Simulation summary

trigonal calcium iodide (0001) on an orthorhombic platinum dioxide (010) substrate was studied in r2SCAN+rVV10, where its work of separation equals 0.19 J m-2, its minimum atom–atom distance between film and substrate equals 3.03 Å and its interface dipole equals -0.55 eV. Within r2SCAN+rVV10, tantalum nitride (10-11) [P-6m2] on a rhombohedral SnSb2Te4 (0001) substrate (remark: this method failed a lab check: work of separation) is found to have a work of separation of 2.15 J m-2. orthorhombic strontium hafnate (001) on a tetragonal manganese(II) fluoride (100) substrate was studied in r2SCAN+rVV10, where its work of separation equals 1.87 J m-2, its minimum atom–atom distance between film and substrate equals 1.96 Å and its interface dipole equals -1.43 eV. Within r2SCAN+rVV10, rhombohedral sodium bifluoride (01-12) on a cubic aluminum phosphide (110) substrate is found to have a work of separation of 0.79 J m-2, a minimum atom–atom distance between film and substrate of 1.81 Å and an interface dipole of -2.63 eV. cubic lanthanum zirconate (110) on a trigonal BaMg2P2 (0001) substrate was studied in r2SCAN+rVV10, where its work of separation equals 0.87 J m-2, its minimum atom–atom distance between film and substrate equals 1.98 Å and its interface dipole equals -0.77 eV. hexagonal Ta3AlC2 (0001) on a cubic titanium carbide (100) substrate was studied in r2SCAN+rVV10, where its work of separation equals 4.42 J m-2, its minimum atom–atom distance between film and substrate equals 2.23 Å and its Φ(film) − Φ(substrate) equals 0.46 eV. cubic hafnium nitride (100) on an orthorhombic barium chloride (100) substrate was studied in r2SCAN+rVV10 (remark: this method failed a lab check: work of separation), where its work of separation equals 0.71 J m-2. Within r2SCAN+rVV10, cubic PrPt2 (100) on a tetragonal tungsten trioxide (001) substrate (remark: this method failed a lab check: work of separation) is found to have a work of separation of 2.65 J m-2. orthorhombic Ag3Sn (001) on an orthorhombic ditungsten carbide (101) substrate was studied in r2SCAN+rVV10, where its work of separation equals 2.76 J m-2, its minimum atom–atom distance between film and substrate equals 2.31 Å and its Φ(film) − Φ(substrate) equals 0.10 eV. Within r2SCAN+rVV10, hexagonal zirconium diboride (11-20) on a triclinic HZO (001) [baddeleyite (001)] substrate (remark: this method failed a lab check: work of separation) is found to have a work of separation of 2.46 J m-2. Within r2SCAN+rVV10, cubic rubidium fluoride (100) on a tetragonal lead titanate (100) substrate is found to have a work of separation of 1.69 J m-2, a minimum atom–atom distance between film and substrate of 2.07 Å and an interface dipole of -2.40 eV. Within r2SCAN+rVV10, orthorhombic dimolybdenum carbide (111) on a tetragonal ditantalum silicide (101) substrate is found to have a work of separation of 4.96 J m-2, a minimum atom–atom distance between film and substrate of 2.25 Å and a Φ(film) − Φ(substrate) of 0.06 eV. Within r2SCAN+rVV10, tetragonal magnesium fluoride (100) on a hexagonal molybdenum ditelluride (0001) substrate is found to have a work of separation of 0.24 J m-2, a minimum atom–atom distance between film and substrate of 3.30 Å and an interface dipole of 0.32 eV. Pnma YF3(010) on Fm-3m K2Se(110) was studied in r2SCAN+rVV10, where its work of separation equals 0.36 J m-2, its minimum atom–atom distance between film and substrate equals 2.56 Å and its interface dipole equals 0.88 eV. Within r2SCAN+rVV10, tetragonal diplatinum silicide (100) on a cubic cadmium selenide (100) substrate (remark: this method failed a lab check: work of separation) is found to have a work of separation of 1.43 J m-2. orthorhombic nickel germanide (101) on a tetragonal TaNi2 (112) substrate was studied in r2SCAN+rVV10, where its work of separation equals 3.70 J m-2, its minimum atom–atom distance between film and substrate equals 2.28 Å and its Φ(film) − Φ(substrate) equals 0.89 eV. monoclinic zirconium tritelluride (10-1) on an orthorhombic phosphorus (010) substrate was studied in r2SCAN+rVV10 (remark: this method failed a lab check: work of separation), where its work of separation equals 0.36 J m-2. Within r2SCAN+rVV10, Cmcm ScGe(010) on P4/mmm MnIr(110) is found to have a work of separation of 3.77 J m-2, a minimum atom–atom distance between film and substrate of 2.52 Å and a Φ(film) − Φ(substrate) of -2.17 eV. cubic thulium nitride (100) on a rhombohedral CaPdF6 (12-32) substrate was studied in r2SCAN+rVV10, where its work of separation equals 2.12 J m-2, its minimum atom–atom distance between film and substrate equals 2.12 Å and its interface dipole equals -2.99 eV. orthorhombic zirconium disilicide (001) on a cubic MgPd (110) substrate was studied in r2SCAN+rVV10, where its work of separation equals 2.42 J m-2, its minimum atom–atom distance between film and substrate equals 2.38 Å and its Φ(film) − Φ(substrate) equals 0.30 eV. titanium dioxide (101) [I4_1/amd] on a trigonal praseodymium(III) oxide (0001) substrate was studied in r2SCAN+rVV10, where its work of separation equals 1.73 J m-2, its minimum atom–atom distance between film and substrate equals 1.83 Å and its interface dipole equals 1.33 eV. orthorhombic zirconium disilicide (001) on a titanium dioxide (112) [I4_1/amd] substrate was studied in r2SCAN+rVV10 (remark: this method failed a lab check: work of separation), where its work of separation equals 1.17 J m-2. rhombohedral chromia (0001) on a hexagonal manganese telluride (0001) substrate was studied in r2SCAN+rVV10, where its work of separation equals 0.44 J m-2, its minimum atom–atom distance between film and substrate equals 2.79 Å and its interface dipole equals -0.71 eV. P213 RhSi(110) on Pm-3m CoAl(110) was studied in r2SCAN+rVV10, where its work of separation equals 3.69 J m-2, its minimum atom–atom distance between film and substrate equals 2.13 Å and its Φ(film) − Φ(substrate) equals 0.18 eV.